First-principles data

At the PBEsol level, a (110) slab of MnFeCoPd [No. 99] (3.8-Å-thick slab) shows a surface energy γ of 2.17 J/m^2.
At the PET-OMat-S (machine-learned potential) level, the (100) surface of Na2Fe2OSe2 [I4/mmm] (10.0 Å film) shows a surface energy γ of 0.63 J/m^2.
According to BEEF-vdW, a (110) slab of Mg4HfAg5 [No. 123] (9.0-Å-thick slab) (remark: doubtful: it includes the strain energy of another functional's geometry) has a surface energy γ of 1.01 J/m^2.
At the MACE-MPA-0 (machine-learned potential) level, the (100) surface of BaGa3Al [I4mm] (11.4 Å film) shows a surface energy γ of 0.61 J/m^2.
At the HISS level, the (100) surface of V2Pd5 [C2/c] (12.1 Å film) (remark: doubtful: it includes the strain energy of another functional's geometry) shows a surface energy γ of 1.37 J/m^2.
According to LDA, a (11-20) slab of MgSc2O [No. 160] (8.0-Å-thick slab) (remark: doubtful: it includes the strain energy of another functional's geometry) has a surface energy γ of 1.34 J/m^2.
At the PBEsol level, a (111) slab of L12 Ni3Sn (4.2-Å-thick slab) shows a surface energy γ of 1.61 J/m^2.
At the r²SCAN level, a (010) slab of strontium arsenide [No. 71] (11.9-Å-thick slab) shows a surface energy γ of 0.44 J/m^2.
At the EAM (force field) level, a (100) slab of MgAg2Cu [No. 119] (3.9-Å-thick slab) shows a surface energy γ of 0.83 J/m^2.
At the r²SCAN level, the (100) surface of Sc3AuO6 [P-1] (6.4 Å film) shows a surface energy γ of 1.43 J/m^2.
According to r²SCAN, the (110) surface of CmO2 [Fm-3m] (9.5 Å film) (remark: doubtful: it includes the strain energy of another functional's geometry) has a surface energy γ of 1.23 J/m^2.
At the r²SCAN level, a (010) slab of La2YIn3Te6 [No. 12] (20.0-Å-thick slab) shows a surface energy γ of 0.50 J/m^2.
According to PBEsol, a (110) slab of ScAu2Si [No. 63] (11.1-Å-thick slab) has a surface energy γ of 1.57 J/m^2.
According to r2SCAN+D3(BJ), the (100) surface of Ti8Ta [I4/mmm] (8.7 Å film) has a surface energy γ of 2.41 J/m^2.
At the r²SCAN level, a (101) slab of Co3Si [No. 140] (6.0-Å-thick slab) shows a surface energy γ of 1.81 J/m^2.
According to HSE06, the (100) surface of ZrTaN3 [Pnma] (11.4 Å film) has a surface energy γ of 1.15 J/m^2.
According to SevenNet-l3i5 (machine-learned potential), a (110) slab of half-Heusler ZrIrAs (12.9-Å-thick slab) has a surface energy γ of 1.29 J/m^2.
At the PBEsol level, the (11-20) surface of Y2C electride [R-3m] (5.3 Å film) shows a surface energy γ of 1.51 J/m^2.
According to r2SCAN+SOC, the (100) surface of Zr2TaSi2 [P4/mbm] (6.8 Å film) (remark: doubtful: it includes the strain energy of another functional's geometry) has a surface energy γ of 2.69 J/m^2.
At the PBEsol level, a (101) slab of Ti4CoAg [No. 123] (11.3-Å-thick slab) shows a surface energy γ of 2.24 J/m^2.
At the HSE06 level, a (110) slab of Nb2Mo3 [No. 123] (4.5-Å-thick slab) (remark: doubtful: it includes the strain energy of another functional's geometry) shows a surface energy γ of 2.98 J/m^2.
At the HSE06 level, a (11-20) slab of ZrTi2VN4 [No. 166] (4.5-Å-thick slab) (remark: doubtful: it includes the strain energy of another functional's geometry) shows a surface energy γ of 2.69 J/m^2.
At the r2SCAN+SOC level, a (110) slab of MgRhPdZn [No. 216] (4.3-Å-thick slab) shows a surface energy γ of 1.52 J/m^2.
At the MACE-MPA-0 (machine-learned potential) level, a (001) slab of V4Rh4Co [No. 139] (7.3-Å-thick slab) shows a surface energy γ of 2.37 J/m^2.